Computed values

DFT (PBEsol) gives K$_{2}$Al$_{3}$ in I4/mmm (remark: doubtful: the gap is so narrow that the bands may be crossed or inverted) a calculated smallest valence-to-conduction band gap at the same k-point of 0.427 eV.

SCAN predicts that MgBi$_{2}$O$_{6}$ in Cmmm (remark: doubtful: it includes the strain energy of another functional's geometry) has an energy difference ΔE with respect to the P42/mnm ordered configuration of 54.75 meV per atom.

DFT (PBEsol) predicts that W$_{2}$RuCo$_{5}$ in Amm2 (-1.5% uniaxial deformation along [010]) has an atomic volume of 11.6 A^3/atom.

r2SCAN+rVV10 predicts that VCr$_{7}$ in I4/mmm (at 6 gigapascals) has an atomic volume of 11.2 A^3/atom.

DFT-LDA predicts that TaAs$_{2}$ (tantalum diarsenide) in C2/m (shear strain of +1.5% between the [010] and [001] directions) has an energy difference ΔE with respect to the unstrained lattice of 1.407 meV per atom and a shearing stress (τ) of 1.718 GPa.

PBEsol+DMFT gives Ta5Ni in P4/mmm a max. long-lived d moment (PM state) of 0.131 μ_B, a highest instantaneous on-site magnetic moment of the d electrons of 1.079 μ_B and a quasiparticle mass enhancement factor m*/m$_{b}$ of 1.078.

SOGGA gives As$_{2}$S$_{2}$Se in R-3m a harmonic mean of the directional hole effective masses of 0.563 m0.

PET-OMat-S (machine-learned potential) predicts that C$_{2}$Si$_{5}$ in R3m (remark: doubtful: it relaxed to a cell whose proportions differ from the given one's by over 8%) has an enthalpy of formation of 0.26 eV per atom.